ωB97M-V/SMD//B3LYP-D4 predicts that the intermediate in the aqueous cleavage of the Si-O bond of Si(OH)3-OB(OH)2 (a cluster model of borosilicate glass) by HO2⁻ (keeping its O-O bond) (3 further explicit waters, etchant at 1 mol/L, associative path; at this point: adduct) has a Si-O Wiberg bond order (bond to the leaving group) of 0.54, an intrinsic atomic orbital charge on the central Si of 1.88 e and an intrinsic atomic orbital charge on the leaving O of -0.89 e.
ωB97M-V/SMD//B3LYP-D4 predicts that transition state 2 for aqueous-phase rupture of the Si–O bond by F⁻ in a Si(OH)F₂-OSiH₃ cluster representing SiO₂ (4 further explicit waters, etchant at 1 mol/L, associative path; at this point: Si-O forms) has a Si-O Wiberg bond order (bond to the leaving group) of 0.65, an intrinsic atomic orbital charge on the central Si of 1.97 e, an intrinsic atomic orbital charge on the leaving O of -1.03 e and a Si-O Wiberg bond order (forming bond) of 0.10.
ωB97M-V/SMD//B3LYP-D4 gives the intermediate in the aqueous cleavage of the Si-O bond of Si(CH3)2(OH)-OSi(OH)3 (a cluster model of a low-k organosilicate) by H3PO4 with H3O⁺ (3 further explicit waters, etchant at 1 mol/L, its parts already together, associative path; at this point: adduct) a Si-O Wiberg bond order (bond to the leaving group) of 0.70, an intrinsic atomic orbital charge on the central Si of 1.66 e and an intrinsic atomic orbital charge on the leaving O of -1.00 e.
ωB97M-V/SMD//B3LYP-D4 predicts that the third intermediate in the aqueous cleavage of the Si-O bond of Si(OSiH3)2(OCH3)-OSiH3 (a cluster model of SiO2) by H3PO4 (3 further explicit waters, etchant at 1 mol/L, associative path; at this point: adduct) has a Si-O Wiberg bond order (bond to the leaving group) of 0.33, an intrinsic atomic orbital charge on the central Si of 1.87 e and an intrinsic atomic orbital charge on the leaving O of -0.83 e.
ωB97M-V/SMD//B3LYP-D4 predicts that the second intermediate in the aqueous cleavage of the Si-O bond of SiF3-OSiH3 (a cluster model of SiO2) by H3PO4 (no further explicit waters, etchant at 1 mol/L, associative path; at this point: adduct) has a Si-O Wiberg bond order (bond to the leaving group) of 0.41, an intrinsic atomic orbital charge on the central Si of 2.06 e and an intrinsic atomic orbital charge on the leaving O of -0.84 e.
ωB97M-V/SMD//B3LYP-D4 predicts that the first transition state in the aqueous cleavage of the Si-O bond of Si(OH)3-OB(OH)3⁻ (a cluster model of borosilicate glass) by H2PO4⁻ (3 further explicit waters, etchant at 1 mol/L, associative path; at this point: Si-O forms and H transfer) (remark: continuum solvation is poor at so high a charge) has a Si-O Wiberg bond order (bond to the leaving group) of 0.63, an intrinsic atomic orbital charge on the central Si of 1.86 e, an intrinsic atomic orbital charge on the leaving O of -0.83 e and a Si-O Wiberg bond order (forming bond) of 0.41.
ωB97M-V/SMD//B3LYP-D4 predicts that the intermediate in the aqueous cleavage of the Si-O bond of Si(OH)3-OSi(NH2)3 (a cluster model of silicon oxynitride) by HF with H3O⁺ (3 further explicit waters, etchant at 1 mol/L, its parts already together, associative path; at this point: adduct) has a Si-O Wiberg bond order (bond to the leaving group) of 0.52, an intrinsic atomic orbital charge on the central Si of 1.93 e, an intrinsic atomic orbital charge on the leaving O of -1.00 e and a Si-F Wiberg bond order (new bond) of 0.48.
ωB97M-V/SMD//B3LYP-D4 gives the second transition state in the aqueous cleavage of the Si-O bond of Si(OH)3-OGe(OH)3 (a cluster model of SiGe's oxide) by HO2⁻ (keeping its O-O bond) (3 further explicit waters, etchant at 1 mol/L, associative path; at this point: Si-O breaks) a Si-O Wiberg bond order (bond to the leaving group) of 0.23, an intrinsic atomic orbital charge on the central Si of 1.88 e and an intrinsic atomic orbital charge on the leaving O of -0.99 e.
ωB97M-V/SMD//B3LYP-D4 predicts that the fourth intermediate in the aqueous cleavage of the Si-O bond of SiF3-OAl(OH)3⁻ (a cluster model of a silicate of Al) by water (3 further explicit waters, in pure water, associative path; at this point: adduct) has a Si-O Wiberg bond order (bond to the leaving group) of 0.42, an intrinsic atomic orbital charge on the central Si of 1.96 e and an intrinsic atomic orbital charge on the leaving O of -0.85 e.
ωB97M-V/SMD//B3LYP-D4 gives the fourth transition state in the aqueous cleavage of the Si-O bond of Si(NH2)3-OSiH3 (a cluster model of silicon oxynitride) by H2PO4⁻ (3 further explicit waters, etchant at 1 mol/L, associative path; at this point: Si-O forms) a Si-O Wiberg bond order (bond to the leaving group) of 0.69, an intrinsic atomic orbital charge on the central Si of 1.80 e, an intrinsic atomic orbital charge on the leaving O of -1.02 e and a Si-O Wiberg bond order (forming bond) of 0.10.
ωB97M-V/SMD//B3LYP-D4 gives the second intermediate in the aqueous cleavage of the Si-O bond of SiF₃-OSiF₃ (a cluster model of SiO₂) by water (helped by H₃PO₄) (3 further explicit waters, etchant at 1 mol/L, associative path; at this point: adduct) a Si-O Wiberg bond order (bond to the leaving group) of 0.62, an intrinsic atomic orbital charge on the central Si of 2.02 e and an intrinsic atomic orbital charge on the leaving O of -1.02 e.
ωB97M-V/SMD//B3LYP-D4 gives the third intermediate in the aqueous cleavage of the Si-O bond of SiF3-OSi(OSiH3)3 (a cluster model of SiO2) by water (helped by H3PO4) (3 further explicit waters, etchant at 1 mol/L, associative path; at this point: adduct) (remark: a structure keeps a stray imaginary mode) a Si-O Wiberg bond order (bond to the leaving group) of 0.41, an intrinsic atomic orbital charge on the central Si of 2.02 e and an intrinsic atomic orbital charge on the leaving O of -0.86 e.